Computed values

r²SCAN gives BAlIn2N3P [Amm2] an average distance between In and its 3 nearest neighbours of 2.174 Å.